1. N solute at the Σ9 (221)[1-10] STGB in bcc Mo, interstitial segregant, 3.36 atoms/nm² of boundary: DFT (r2SCAN) shortest nitrogen-molybdenum distance 1.99 Å, Bader charge of the N solute -1.45 e, Δδ_n (normal expansion, relative to clean GB) 0.17 Å